Calculated properties

m-HfO2, (Ta_Hf + Ca_Hf) complex, charge 0, spin 1/2, about C1 symmetry, nucleus: Hf with 7 O at 1.97 to 2.38 Å, 2.11 Å from the atom with the most spin / HSE06 hybrid DFT (remark: this charge is never the stable one; the isotropic part lacks core polarization) / ¹⁷⁷Hf A-tensor eigenvalue of smallest magnitude: -21.0 MHz / ¹⁷⁷Hf HFC principal value Aii (second largest in magnitude): -24.8 MHz / largest-magnitude principal value of the ¹⁷⁷Hf hyperfine tensor: -26.9 MHz